Calculated properties

NaBO2 (P63/m); HSE; theoretical bandgap: 5.68 eV
orthorhombic AgFeSe2 (silver iron selenide) (Pmc21); HSE; theoretical bandgap: 1.61 eV; vs experimental value: AgFeSe2 (phase not stated): band gap = 0.3 eV
trigonal Al4NbCN4 (P3m1); r²SCAN; theoretical bandgap: 0.00 eV
orthorhombic GeSe (Cmc21), start: r²SCAN; GW (G0W0 from r2SCAN); theoretical bandgap: 1.00 eV; vs experimental value: GeSe (orthorhombic distorted rocksalt, Pnma): band gap = 1.1 eV